DFT results

1. one Pt atom replacing one Al atom 2.9 Å under the Al-terminated (100) face of NiAl: r2SCAN+rVV10 on rescaled rev-vdW-DF2 geometries (remark: the same calculation in rev-vdW-DF2 missed its lab check on pure metals) segregation energy E_seg with respect to the same type of site at a depth of 5.7 Å (negative if this site is favoured) -0.60 eV
2. single Co_N substitution 2.1 Å below the (100) surface of TiN: RPBE on rescaled rev-vdW-DF2 geometries (remark: the same calculation in rev-vdW-DF2 missed its lab check on pure metals; a lower state may have been missed; a lower magnetic state may have been missed; reference state: a lower magnetic state may have been missed) segregation energy E_seg with respect to the same type of site at a depth of 4.3 Å (negative if this site is favoured) -0.04 eV
3. hafnium nitride [No. 225], Ge substituting for Hf at the cation-centred (111) coherent twin boundary: r2SCAN (remark: not checked against measurements; the reference site may not be converged) E_seg at the site nearest the fault plane, negative for binding -0.154 eV, Δγ per 1% of sites (dilute random solution estimate) -4.7 mJ/m²
4. Mo [Im-3m], Cr on Mo's site at the coherent twin boundary on (112): PBEsol on r2SCAN geometries (remark: not checked against measurements; the guest's magnetic state differs between sites; this method finds another magnetic state) segregation energy at the lowest-energy site near the fault (negative = bound) -0.054 eV
5. substitutional S at the Si site 0.4 Å below the Sc-terminated ScSi(010) surface, axes c < a < b, S relaxes off the site: BEEF-vdW on rescaled rev-vdW-DF2 geometries (remark: the same calculation in rev-vdW-DF2 missed its lab check on pure metals; reference state: run without spin, though it may be magnetic) segregation energy E_seg with respect to the same type of site at a depth of 5.4 Å (negative if this site is favoured) -1.37 eV
6. substitutional Zr at the Ir site 0.6 Å below the Si-terminated IrSi(011) surface, axes b < a < c, Zr relaxes off the site: BEEF-vdW on rescaled rev-vdW-DF2 geometries (remark: the same calculation in rev-vdW-DF2 missed its lab check on pure metals; reference state: a whole plane shifted sideways, so it may depend on the slab's size) segregation energy E_seg with respect to the same type of site at a depth of 3.5 Å (negative if this site is favoured) -0.20 eV
7. indium phosphide [No. 216], substitutional Fe on the In sublattice at an anti-phase boundary on (110), after sliding sideways from the ideal structure, charge 0: PBEsol on r2SCAN geometries (remark: not checked against measurements; the reference site may not be converged; the guest's magnetic state differs between sites) E_seg at the site nearest the fault plane, negative for binding -0.146 eV, segregation energy to the near-fault site favored by r2SCAN, though not by this method, with negative values indicating binding -0.058 eV
8. hafnium [No. 194], Al_Hf at the (0001) I2 stacking fault: RPBE on r2SCAN geometries (remark: not checked against measurements) E_seg at the site nearest the fault plane, negative for binding -0.209 eV